Simulation summary

[HSE06 + Boltzmann transport with a constant mean free path] cubic InAgLi2 (F-43m), geometry optimized at the r²SCAN level (remark: not checked against measurements): transverse orbital magnetoresistance Δρ/ρ (averaged over three axes, with field times mean free path at 100 T nm) = 0.48 %, transverse orbital magnetoresistance Δρ/ρ (averaged over three axes, with field times mean free path at 1000 T nm) = 18 %, longitudinal orbital magnetoresistance Δρ/ρ (averaged over three axes, with field times mean free path at 100 T nm) = 0.29 %, longitudinal orbital magnetoresistance Δρ/ρ (averaged over three axes, with field times mean free path at 1000 T nm) = 9.5 %